Compound & Symmetry & Functional & Result \\
\hline
RbNaSeO3 & P-3m1 & DFT-r2SCAN & ⟨V_Bader⟩(Rb) 23.4 Å^3; ⟨V_Bader⟩(Na) 8.9 Å^3; ⟨V_Bader⟩(Se) 16.7 Å^3; ⟨V_Bader⟩(O) 17.1 Å^3 \\
Y3CuSe2 & C2/m & DFT-r2SCAN & ⟨V_Bader⟩(Y) 16.5 Å^3; ⟨V_Bader⟩(Cu) 30.6 Å^3; ⟨V_Bader⟩(Se) 31.6 Å^3 \\
FePd6Cu5 & Cmmm & DFT-r2SCAN & ⟨V_Bader⟩(Fe) 10.2 Å^3; ⟨V_Bader⟩(Pd) 15.8 Å^3; ⟨V_Bader⟩(Cu) 11.0 Å^3 \\
AgSe3 & I4/mmm & DFT-r2SCAN & ⟨V_Bader⟩(Ag) 18.7 Å^3; ⟨V_Bader⟩(Se) 22.5 Å^3 \\